First-principles data

According to r2SCAN, MgZnO2 in space group Pmc2₁ doped to 1.3×10²¹ cm⁻³ with Hf on the Mg sublattice (6.25% of sites) (ordered alloy supercell, periodic charge-neutral doping, pristine r2SCAN lattice constants, SOC not included) (remark: the same calculation in HSE06 missed its lab check) has an optical (conductivity) effective mass of electrons in the a direction (undoped host, RBA, same carrier density) of 0.591 m₀, a conductivity effective mass along b for the undoped host with rigid bands filled to the same electron concentration of 0.612 m₀ and a c-axis optical effective mass of the undoped host at the same electron density in the rigid-band approximation of 0.599 m₀.

At the TASK on r2SCAN geometries level, monoclinic β-Ga2O3 (C2/m) with 8.33% of the Ga atoms replaced by Ta (3.2×10²¹ cm⁻³) (neutral impurity under periodic boundary conditions, site surrounded by 6 O, site-symmetry group m (Cs), cell held at the undoped r2SCAN lattice, without spin-orbit coupling) (remark: the same calculation in HSE06 missed its lab check; dopant states pin the Fermi level, so the carrier count is an estimate) shows an optical (conductivity) effective mass of electrons in the a direction (undoped host, RBA, same carrier density) of 0.488 m₀, a conductivity effective mass along b for the undoped host with rigid bands filled to the same electron concentration of 0.459 m₀ and an optical effective mass perpendicular to the ab plane of the undoped host in the rigid-band approximation at the same electron concentration of 0.455 m₀.